Calculated properties

compound	space group	functional	result
GeTi	I41/amd, tetragonal	r2SCAN meta-GGA	energy of formation -0.63 eV/atom
Au2NiAl	P4mm	r2SCAN meta-GGA	bulk modulus 160 GPa
CoSiTa	Pnma, orthorhombic	r2SCAN meta-GGA	shear modulus 150 GPa; Young's modulus 377 GPa
AlSiY	Cmcm, orthorhombic	r2SCAN meta-GGA	energy of formation -0.67 eV/atom